DFT results

With DFT (LDA), we obtain for Sc2TiSiO7 in #8 a shortest distance between two atoms of 1.615 Å.
With DFT-PBEsol, we obtain for Co5Ni in #10 a shortest distance between two atoms of 2.432 Å.